{"compound": "ordered Ge₀.₅Si₀.₅O₂", "space_group": "P2₁, #4", "method": "MS2", "computed smallest direct gap [eV]": 4.362}
{"compound": "GeHf₂O₆", "space_group": "C222, #21", "method": "PBE", "formation energy [eV/atom]": -2.72}
{"compound": "KNaNiF₄", "space_group": "Fmm2, #42", "system": "under an applied pressure of 5 GPa", "method": "PBE", "magnetic moment [μB/atom]": 0.00}
{"compound": "NaScO₂", "space_group": "I4₁/amd, #141", "system": "under an applied pressure of 6 GPa", "method": "PBEsol", "lattice constant a [Å]": 4.338, "lattice constant c [Å]": 9.142, "density [g/cm³]": 3.860, "mean distance to the nearest neighbour [Å]": 2.096, "shortest distance from O to its first shell of neighbours [Å]": 2.068, "longest distance from O to its first shell of neighbours [Å]": 2.180}